Computed values

Task: estimate the LDA result for a Tl_{Al} center (15-fold site) in Fe₃Al₂Si₃ (space group P1̄) (substitution level 1/8).
Answer: calculated E_LUMO − E_HOMO 0.133 eV

Task: estimate the r²SCAN+D3(BJ) result for a V_{W}⁰ center in WSSe (space group Pnma) (supercell of 24 atoms).
Answer: calculated E_LUMO − E_HOMO 0.000 eV

Q: What does optB88-vdW give for a Pt_{Ir} center in Cs₃IrO₄ (space group I4/mmm) (substitution level 1/4)?
A: The calculated E_LUMO − E_HOMO is 0.023 eV.

Q: What does GGA-PBEsol give for kesterite Cu₂ZnGeTe₄?
A: The calculated E_LUMO − E_HOMO is 0.000 eV and the calculated largest gap near E_F is 0.361 eV.

Task: estimate the HSE result for a Ge_{As} center in BaCaAs₂ (space group P6̄m2) (substitution level 1/16) (remark: doubtful: the moment doesn't fit the electron count, so bands are partly filled on this k-mesh).
Answer: calculated E_LUMO − E_HOMO 0.000 eV, total magnetic moment per cell 1.493 Bohr magnetons and maximum site-projected spin moment 0.275 Bohr magnetons

Q: What does GGA-PBEsol give for Y6Sc6ON11 (space group C2) (middle pair)?
A: The calculated E_LUMO − E_HOMO is 0.000 eV.

Q: What does GGA-PBEsol give for a Ga_{S}⁰ center in In₃GaTe₃S (space group Cm) (supercell of 32 atoms)?
A: The calculated E_LUMO − E_HOMO is 0.000 eV.

Q: What does GGA-PBEsol give for a Mo_{Sn} center in stannite Cu₂HgSnTe₄ (substitution level 1/4)?
A: The calculated E_LUMO − E_HOMO is 0.000 eV.

Q: What does SCAN+rVV10 give for Ir substituting for Si (site 2 of 3) in BaSi2 (space group Pnma) (1 in 16)?
A: The calculated E_LUMO − E_HOMO is 0.000 eV.

Q: What does SOGGA give for Zr substituting for V (next to 3 F and 3 O) in V4O3F5 (space group Imm2) (1 in 12)?
A: The calculated E_LUMO − E_HOMO is 0.000 eV.

Task: estimate the r²SCAN result for a neutral In-on-Sb antisite (site 1 of 4) in In5AlAs2Sb4 (space group Pm) (24-atom cell).
Answer: calculated E_LUMO − E_HOMO 0.000 eV

Task: estimate the SG4 result for In2Al5P3Sb4 (space group R3m).
Answer: calculated E_LUMO − E_HOMO 0.000 eV

Task: estimate the LDA result for MnFe₂Al (space group I4/mmm).
Answer: calculated E_LUMO − E_HOMO 0.047 eV

Task: estimate the HSE06+D3(BJ) result for a V_{Nb}⁰ center in NbOCl₂Br (space group C2) (supercell of 30 atoms).
Answer: calculated E_LUMO − E_HOMO 1.721 eV, total magnetic moment per cell 1 Bohr magnetons and maximum site-projected spin moment 0.556 Bohr magnetons

Q: What does HSE give for a neutral O vacancy in scheelite-type YVO4 (space group I41/a) (24-atom cell)?
A: The calculated E_LUMO − E_HOMO is 1.991 eV, the total magnetic moment per cell is 2 Bohr magnetons and the maximum site-projected spin moment is 1.305 Bohr magnetons.

Q: What does HSE give for CdGa₄Bi₄S (space group Cm)?
A: The calculated E_LUMO − E_HOMO is 0.065 eV.

Q: What does HSE give for an O_{C} center in Ta₃Al₂C (space group P4₁32) (substitution level 1/4)?
A: The calculated E_LUMO − E_HOMO is 0.000 eV.

Q: What does HSE give for a V_{In}⁰ center (site 2 of 4) in In₄Ga₃P₂As₅ (space group R3m) (supercell of 42 atoms)?
A: The calculated E_LUMO − E_HOMO is 0.000 eV.

Task: estimate the GGA-PBEsol result for N substituting for P (site 2 of 2) in Hg2Ge2P3As (space group C2) (1 in 12).
Answer: calculated E_LUMO − E_HOMO 0.000 eV

Q: What does CAM-B3LYP give for a Mo_{Ta} center in Ca₂LaTaO₆ (space group R3̄) (substitution level 1/7)?
A: The calculated E_LUMO − E_HOMO is 5.266 eV, the total magnetic moment per cell is 1 Bohr magnetons and the maximum site-projected spin moment is 0.609 Bohr magnetons.

Task: estimate the r²SCANh result for La₂FeAlO₆ (space group C2/m).
Answer: calculated E_LUMO − E_HOMO 2.940 eV and maximum site-projected spin moment 4.171 Bohr magnetons

Q: What does HSE give for a Sᵢ⁰ center in KVS₂O₈ (space group R3̄) (supercell of 36 atoms)?
A: The calculated E_LUMO − E_HOMO is 1.790 eV, the total magnetic moment per cell is 6 Bohr magnetons and the maximum site-projected spin moment is 1.663 Bohr magnetons.

Q: What does HSE give for a V_{Ga}⁰ center (site 1 of 2) in Ga₂Al₃N₅ (space group R3m) (supercell of 40 atoms)?
A: The calculated E_LUMO − E_HOMO is 1.004 eV, the total magnetic moment per cell is 3 Bohr magnetons and the maximum site-projected spin moment is 0.647 Bohr magnetons.

Q: What does DD-PBE0 give for NaAgF₄ (space group I4/mcm)?
A: The calculated E_LUMO − E_HOMO is 5.172 eV.